Simulation summary

According to r2SCAN, the (130) facet of Zr<sub>4</sub>GaC<sub>2</sub> (Cmcm) has a work function of 3.72 eV. According to r2SCAN, the (010) facet of Y<sub>2</sub>AlTe (Cmcm) has a surface energy γ of 0.30 J/m². According to r2SCAN, LaZrTa<sub>3</sub>O<sub>11</sub> (C2) has a ΔE<sub>f</sub> of -3.40 eV atom⁻¹. At the HSE06 level, TlAgCdTe<sub>3</sub> (Cm) (temperature: 300) shows a κ<sub>L</sub> along c at 300 K (HSE06, phonon BTE) of 1.85 W/(m K). At the r2SCAN level, Ba<sub>7</sub>Sn<sub>3</sub>O<sub>2</sub> (Cmmm) shows a magnetic moment per atom of 0.00 μB per atom. According to anisotropic Eliashberg theory in r2SCAN, BaAg<sub>4</sub>Ge<sub>2</sub> (R-3m) (spin-orbit: if heavy) has an anisotropic Eliashberg T<sub>c</sub> (r2SCAN, with any spin-orbit correction) of 1.8 K. At the r2SCAN+rVV10 level, Li<sub>4</sub>La<sub>3</sub>Sb<sub>4</sub> (Immm) shows a G of 30 GPa and a modulus of elasticity of 74 GPa. At the r2SCAN+rVV10 level, YHg<sub>2</sub>Te (Cmcm) shows a B<sub>0</sub> of 61 GPa. According to r2SCAN, Ag<sub>4</sub>TeSe<sub>5</sub> (I4/m) has a net transport spin polarization along the majority-spin direction of 0.00 %, a lowest Drude plasma frequency in any crystal direction of 3.41 eV, a largest principal value of the plasma frequency tensor of 4.92 eV, a ρλ product of 17.6 10⁻¹⁶ Ω m², a minimum ρλ over the transport axes of 12.0 10⁻¹⁶ Ω m² and a resistivity × electron MFP, worst axis of 23.1 10⁻¹⁶ Ω m². At the HSE06 level, Zn<sub>5</sub>Te<sub>4</sub>S (P3m1) (remark: or more) shows a m<sub>h</sub>* in the heaviest direction (HSE06) of 50 m_0. According to r2SCAN, Y<sub>2</sub>Fe<sub>2</sub>Si<sub>2</sub>C (C2/m) has an average volume per atom of 15.7 Å^3/atom. At the r2SCAN level, Ba<sub>3</sub>CdO<sub>4</sub> (R-3c) shows a crystallographic density D<sub>x</sub> of 6.26 g/cm3, an energy relative to competing phases of 77 meV/atom and an energy of cohesion of 4.65 eV atom⁻¹. At the r2SCAN+DMFT at 600 K with a fixed double counting, paramagnetic, with an assumed rate for phonons level, Fe<sub>2</sub>NiB (Pnma) shows an electrical resistivity at 600 K from dynamical mean-field theory of 115 micro-ohm cm. At the r2SCAN+rVV10 level, calcium yttrium oxoborate (Ca<sub>4</sub>YO(BO<sub>3</sub>)<sub>3</sub>) (Cm) shows a magnetic moment per atom of 0.00 μB per atom. At the r2SCAN+rVV10 level, SrGa2Se4 (Cccm) shows an average volume per atom of 26.5 Å^3/atom. At the r2SCAN level, CuAuS (Cmcm) shows a ΔE<sub>f</sub> of -0.15 eV atom⁻¹.